Calculated properties

- V_O + Se near the interface of a-SiO2 on a-InGaZnO4 (model 2), a-InGaZnO4 side of interface 1, d = 1.2 Å: HSE06 hybrid DFT (remark: one site in one model; shallow levels aren't counted; its depth differs with its charge) stable charge with the Fermi level at the VBM of amorphous InGaZnO4 2 e, stable charge with the Fermi level at the CBM of amorphous InGaZnO4 0.00 e
- V_O defect in the interface region of a-Al2O3 on a-InGaZnO4, a-InGaZnO4 side of interface 2, d = 0.7 Å: TASK (remark: one site in one model; shallow levels aren't counted; a lower structure may be missing) stable charge with the Fermi level at the VBM of amorphous InGaZnO4 2 e, stable charge with the Fermi level at the CBM of amorphous InGaZnO4 0.00 e
- defect complex V_O + 2 F near the heterointerface of an amorphous HfO2 film on amorphous InGaZnO4, a-HfO2 side of interface 1, d = 0.0 Å: TASK (remark: one site in one model; shallow levels aren't counted; includes a wider rearrangement of the stack) stable charge with the Fermi level at the VBM of amorphous InGaZnO4 2 e, stable charge with the Fermi level at the CBM of amorphous InGaZnO4 0.00 e